## (10-14) rhombohedral perovskite BiAlO3 surface
DD-RSH-CAM, with the vacuum from r²SCAN results
EA (DD-RSH-CAM): 1.90 eV
E_vac − E_VBM (DD-RSH-CAM): 6.70 eV